1. (0 2 1)-oriented HgZr3O surface (Cmcm, #63): r²SCAN+rVV10 surface energy 1.84 J/m²
2. (4 0 1)-oriented SbAs3Te6 surface (Cm, #8): DFT (r2SCAN) surface energy 0.08 J/m²
3. (1 2 1)-oriented Cu2AgAsTe4 surface (I-4, #82): DFT (r2SCAN) surface energy 0.27 J/m²
4. (10-10)-oriented SnZr2C MAX phase surface: DFT (r2SCAN) surface energy 1.58 J/m²
5. (1 1 0)-oriented Rb2Sb3Te6 surface (C2/m, #12): r²SCAN+rVV10 surface energy 0.27 J/m²
6. (0 4 1)-oriented Pd4SrSi2 surface (Cmmm, #65): DFT (r2SCAN) (remark: perhaps lowered by a distortion) surface energy 1.20 J/m²
7. (1 1 1)-oriented B2 AuSc surface: DFT (r2SCAN) surface energy 1.33 J/m²
8. (1 1 0)-oriented AuSrBaSi3 surface (Fmmm, #69): DFT (r2SCAN) surface energy 0.80 J/m²
9. (2 1 0)-oriented ordered Mg0.75Zn0.25Se surface (Pmn21, #31): DFT (r2SCAN) surface energy 0.46 J/m²
10. (10-10)-oriented wurtzite GaAs surface: DFT (r2SCAN) surface energy 0.61 J/m²; vs lab value: GaAs (F-43m): surface energy 0.73 J/m² (single crystal, (110) face, indentation bend fracture)
11. K2P2S6 (Immm), (100) surface: r²SCAN+rVV10 surface energy 0.23 J/m²
12. La2CuSb4 (P-4m2), (101) surface: r²SCAN+rVV10 surface energy 0.90 J/m²